Simulation summary

rev-vdW-DF2 predicts that SnGeSb4Te8 in P2/m (-0.75% uniaxial strain along [100]) has a volume of 31.8 A^3/atom.

PET-OMat-S+D3(BJ) (machine-learned potential) predicts that Hg5SeTe4 in Cm (+0.5% biaxial strain in the (001) plane) has a volume of 34.1 A^3/atom.